Calculated properties

r2SCAN-D4/SMD//B3LYP-D4 with no outer waters predicts that the aqueous conversion of [Sr(NO3)(OH)(H2O)6] (distorted dodecahedral, singlet, ligand bound by 1 O) to [Sr(NO3)(OH)(H2O)4] (capped octahedral, singlet, ligand bound by 2 O) (balanced by liquid water; ligand, in any protonation state: nitrate) (remark: not checked against measurements) has a standard Gibbs energy change at 25 °C of -4.2 kJ/mol. LC-ωPBE-D3(BJ)/SMD//B3LYP-D4 with no outer waters predicts that the aqueous conversion of [Mn(C2H8N2)(OH)(H2O)2]⁺ (distorted trigonal bipyramidal, sextet, ligand bound by 2 amine N) to [Mn(C2H8N2)(OH)(H2O)]⁺ (tetrahedral, sextet, ligand bound by 2 amine N) (balanced by liquid water; ligand, in any protonation state: ethylenediamine) (remark: not checked against measurements) has a standard Gibbs energy change at 25 °C of 2.4 kJ/mol. LC-ωPBE-D3(BJ)/SMD//B3LYP-D4 with no outer waters predicts that the aqueous conversion of [WF2(OH)2(H2O)2] (distorted octahedral, triplet) to [WOF2(H2O)3] (octahedral, singlet) (stoichiometry completed with H₂O(l)) (remark: not checked against measurements) has a standard Gibbs energy change at 25 °C of 72.9 kJ/mol. r2SCAN-D4/SMD//B3LYP-D4 with no outer waters predicts that the aqueous conversion of [Ba(C5H7O2)(H2O)7]⁺ (distorted capped square antiprismatic, singlet, ligand bound by 2 carbonyl O) to [Ba(C5H7O2)(H2O)5]⁺ (pentagonal bipyramidal, singlet, ligand bound by 2 carbonyl O) (balanced by liquid water; ligand, in any protonation state: acetylacetonate) (remark: not checked against measurements) has a standard Gibbs energy change at 25 °C of -1.2 kJ/mol. ωB97M-V/SMD//B3LYP-D4 with no outer waters gives the aqueous conversion of [Ga(C6H19N4)(OH)(H2O)2]³⁺ (octahedral, singlet, ligand bound by 3 amine N, protonated at amine N) to [Ga(C6H19N4)(OH)(H2O)]³⁺ (trigonal bipyramidal, singlet, ligand bound by 3 amine N, protonated at amine N) (balanced by liquid water; ligand, in any protonation state: triethylenetetramine) (remark: not checked against measurements) a standard Gibbs energy change at 25 °C of 13.2 kJ/mol. ωB97M-V/SMD//B3LYP-D4 with no outer waters gives the aqueous conversion of [MoO2(C4H4O5)(OH)(H2O)]⁻ (distorted octahedral, singlet, ligand bound by 1 alcohol O and 1 carboxyl O, protonated at carboxyl O) to [MoO2(C4H4O5)(OH)]⁻ (octahedral, singlet, ligand bound by 1 alcohol O and 2 carboxyl O, protonated at carboxyl O) (balanced by liquid water; ligand, in any protonation state: L-malate) (remark: not checked against measurements) a standard Gibbs energy change at 25 °C of -8.4 kJ/mol. PBE0-D3(BJ)/SMD//B3LYP-D4 with no outer waters predicts that the aqueous conversion of [Ge(HPO4)(H2PO4)(OH)3(H2O)]²⁻ (octahedral, singlet, ligand bound by 2 phosphoryl O, protonated at phosphoryl O ×3) to [Ge(HPO4)(H2PO4)(OH)3]²⁻ (trigonal bipyramidal, singlet, ligand bound by 2 phosphoryl O, protonated at phosphoryl O ×3) (balanced by liquid water; ligand, in any protonation state: phosphate) (remark: not checked against measurements) has a standard Gibbs energy change at 25 °C of -11.6 kJ/mol. PBE0-D3(BJ)/SMD//B3LYP-D4 with no outer waters gives the aqueous conversion of [Co(C2O4)2(H2O)2]⁻ (octahedral, singlet, ligand bound by 4 carboxyl O) to [Co(C2O4)2(H2O)2]⁻ (octahedral, quintet, ligand bound by 4 carboxyl O) (ligand, in any protonation state: oxalate) (remark: not checked against measurements) a standard Gibbs energy change at 25 °C of 21.4 kJ/mol. LC-ωPBE-D3(BJ)/SMD//B3LYP-D4 with no outer waters gives the aqueous conversion of [Cr(C10H12N2O8)]⁻ (distorted octahedral, quartet, ligand bound by 2 amine N and 4 carboxyl O) to [Cr(C10H12N2O8)(H2O)]⁻ (octahedral, quartet, ligand bound by 2 amine N and 3 carboxyl O) (balanced by liquid water; ligand, in any protonation state: ethylenediaminetetraacetate) (remark: not checked against measurements) a standard Gibbs energy change at 25 °C of 27.5 kJ/mol. ωB97M-V/SMD//B3LYP-D4 with no outer waters predicts that the aqueous conversion of [WCl(OH)4(H2O)]⁻ (octahedral, triplet) to [WOCl(OH)2(H2O)]⁻ (trigonal bipyramidal, singlet) (stoichiometry completed with H₂O(l)) (remark: not checked against measurements) has a standard Gibbs energy change at 25 °C of 37.9 kJ/mol. r2SCAN-D4/SMD//B3LYP-D4 with no outer waters predicts that the aqueous conversion of [Ce(H2PO4)3(H2O)6] (tricapped trigonal prismatic, doublet, ligand bound by 3 phosphoryl O, protonated at phosphoryl O ×6) to [Ce(H2PO4)3(H2O)4] (pentagonal bipyramidal, doublet, ligand bound by 3 phosphoryl O, protonated at phosphoryl O ×6) (balanced by liquid water; ligand, in any protonation state: phosphate) (remark: not checked against measurements; Ce's f orbital was held fixed, which can move it by several kJ/mol) has a standard Gibbs energy change at 25 °C of 16.7 kJ/mol. r2SCAN-D4/SMD//B3LYP-D4 with no outer waters gives the aqueous conversion of [WF4(H2O)2] (octahedral, triplet) to [WF4(H2O)2] (octahedral, singlet) (remark: not checked against measurements) a standard Gibbs energy change at 25 °C of 81.0 kJ/mol. r2SCAN-D4/SMD//B3LYP-D4 with no outer waters predicts that the aqueous conversion of [Cr(C2H6NO)(H2O)4]²⁺ (octahedral, quartet, ligand bound by 1 alcohol O and 1 amine N) to [Cr(C2H7NO)(OH)(H2O)4]²⁺ (octahedral, quartet, ligand bound by 1 alcohol O, protonated at amine N) (balanced by liquid water; ligand, in any protonation state: ethanolamine) (remark: not checked against measurements) has a standard Gibbs energy change at 25 °C of 4.5 kJ/mol. LC-ωPBE-D3(BJ)/SMD//B3LYP-D4 with no outer waters predicts that the aqueous conversion of [In(C2H3O2)3(H2O)3] (octahedral, singlet, ligand bound by 3 carboxyl O) to [In(C2H3O2)3(H2O)] (capped trigonal prismatic, singlet, ligand bound by 6 carboxyl O) (balanced by liquid water; ligand, in any protonation state: acetate) (remark: not checked against measurements) has a standard Gibbs energy change at 25 °C of -10.2 kJ/mol. r2SCAN-D4/SMD//B3LYP-D4 with no outer waters predicts that the aqueous conversion of [Zn(C6H15NO3)(H2O)2]²⁺ (distorted octahedral, singlet, ligand bound by 3 alcohol OH and 1 amine N, protonated at coordinated alcohol O ×3) to [Zn(C6H15NO3)(H2O)3]²⁺ (octahedral, singlet, ligand bound by 2 alcohol OH and 1 amine N, protonated at alcohol O and coordinated alcohol O ×2) (balanced by liquid water; ligand, in any protonation state: triethanolamine) (remark: not checked against measurements) has a standard Gibbs energy change at 25 °C of 4.9 kJ/mol. ωB97M-V/SMD//B3LYP-D4 with no outer waters gives the aqueous conversion of [Ba(C2H4NO2)(H2O)8]⁺ (capped square antiprismatic, singlet, ligand bound by 1 carboxyl O) to [Ba(C2H4NO2)(H2O)6]⁺ (capped trigonal prismatic, singlet, ligand bound by 1 carboxyl O) (balanced by liquid water; ligand, in any protonation state: glycinate) (remark: not checked against measurements) a standard Gibbs energy change at 25 °C of -6.0 kJ/mol.